[DFT-r2SCAN] Si2CN4 (Aea2, orthorhombic), chromium on the silicon site (CrSi): μ_Cr in the PAW sphere at defect charge state q = 0 = 1.76 μ_B, μ_Cr in the PAW sphere at defect charge state q = -1 = 2.55 μ_B, μ_Cr in the PAW sphere at defect charge state q = -2 = 3.19 μ_B
[r²SCAN+rVV10] alpha-As2Se3, interstitial chromium (Cr_i) (remark: a lower state may be missing): μ_Cr in the PAW sphere at defect charge state q = +2 = 3.34 μ_B, μ_Cr in the PAW sphere at defect charge state q = -1 = 2.76 μ_B, μ_Cr in the PAW sphere at defect charge state q = -2 = 3.03 μ_B, μ_Cr in the PAW sphere at defect charge state q = -3 = 2.83 μ_B